Calculated properties

Ru2CoPtSi8 [P4mm]; MACE-MPA-0 (machine-learned potential); lowest optical phonon frequency at Γ (imaginary shown as negative) 67.62 cm^-1